Computed values

| compound | space group | case | theory | remark | net magnetization [μB/atom] | measured |
|---|---|---|---|---|---|---|
| MnFe₂ | #69 | - | PBEsol | - | 1.72 | - |
| Cr₂SeTe | #164 | - | HSE06 | - | 2.00 | - |
| NbZr₂TiO₈ | #115 | - | PW91 | - | 0.03 | - |
| Ru₆GaSn | #187 | - | revPBE | - | 0.25 | - |
| CoCrGe₂ | #4 | -3% [001] uniaxial strain | PW91 | - | 0.23 | - |
| Ni₃Al | #221 | same cell size and shape as Pt₃Al | r2SCAN | - | 0.27 | unstrained Ni3Al (L12, Pm-3m): saturation moment per atom = 0.0575 μB |
| La₂MoN₂O₂ | #187 | P = 10 GPa | PBEsol | - | 0.13 | - |
| rock-salt CoO | Fm-3m | - | PBEsol | not the ground state; doubtful | 1.47 | - |
| SrCaRu₂O₆ | #121 | - | PBEsol | - | 0.33 | - |
| CuCoPtNi | #47 | -0.75% isotropic strain within the (100) plane | PBE | - | 0.66 | - |
| Cr4MnO10 | C2/m | - | r2SCAN | - | 0.73 | - |
| Fe₃NiB₂ | #42 | - | TPSS | - | 1.10 | - |